gas-phase dissociative electron attachment e⁻ + BMe(OMe)2 → B(OMe)2⁻ + CH3; PBE0-D3(BJ)//ωB97X-D3(BJ) (remark: not checked against measurements); reaction threshold energy from thermochemistry at 0 K: 4.06 eV